Q: What does rev-vdW-DF2 give for the TS for O penetration into the Al/Sc-terminated Al3Sc(111) surface (oxygen coverage 1.1 nm⁻², connecting the most favorable sites on the surface and at most 2.15 Å beneath it)?
A: The frequency ν of the softer of the two O vibrations perpendicular to the diffusion path, host held fixed is 324 cm^-1 and the frequency ν of the stiffer of the two O vibrations perpendicular to the diffusion path, host held fixed is 544 cm^-1.

Q: What does LDA on r2SCAN+rVV10 geometries give for Li_Zn at the 180° (11-20) domain wall in wurtzite ZnO (armchair IDB, q = -1, 1 defect per 116 Å² of wall, rigid planar wall motion) (remark: not checked against measurements; uncorrected for its images' field, which can attract the wall)?
A: The barrier to the wall stepping through the defect in the more favourable direction is 1.004 eV, the ΔE‡ of the domain-wall step through the defect, harder direction is 1.004 eV, the overall migration barrier of the domain wall past the defect in the easier direction is 1.062 eV and the overall energy barrier for the domain wall to pass the defect, harder direction is 1.062 eV.

Task: estimate the rev-vdW-DF2 result for the band of the antisymmetric Hf-Cl stretch of Cl bonded to Hf (2 modes per cell) at the reacting site after the step HfCl4 → HfCl3* + Cl* on bare Cu(111) (0.9 nm² cell) (remark: such values missed their lab check in r2SCAN+rVV10; the product may have lower forms).
Answer: intensity-weighted centroid of the harmonic frequencies 359 cm^-1

Q: What does harmonic transition-state theory on RPBE//rev-vdW-DF2 give for the reaction cyclo[C(CH2CH3)(O)CHCHCHCH]* → (EtCp)* + O* on Mo(110)?
A: The log10(k1/s⁻¹), forward step, T = 200 °C is 10.4, the log10(k1/s⁻¹), forward step, T = 300 °C is 10.9, the log10(k1/s⁻¹), forward step, T = 400 °C is 11.3 and the log10 kb (s⁻¹ per site, unit coverages) at 300 °C is -4.1.